Compound	Symmetry	Case	Method	Remark	Step dipole moment per period (positive if it lowers the work function) [D]
Co	P63/mmc	step along [-12-10] on the (10-10) surface, unreconstructed, terrace ending in a close pair of planes, one layer high, from the vicinal (20-21) surface with terraces 7.9 Å wide, lowest-energy edge termination in PBEsol, whose least coordinated atom is Co with 8 neighbours	r2SCAN+rVV10 on rescaled PBEsol geometries	such dipoles came out smaller than the few measured ones	-0.006
TiN	Fm-3m	close-packed A-type step (square microfacet) on the Ti-terminated (111) surface, single-layer unreconstructed step on the (112) vicinal, terrace width 6.9 Å, second most stable termination in PBEsol at mid-range chemical potentials, lowest-CN site Ti (CN = 3), ΔN_N = +0.33 per period relative to the stoichiometric crystal and terraces	LDA on rescaled PBEsol geometries	such dipoles came out smaller than the few measured ones	0.409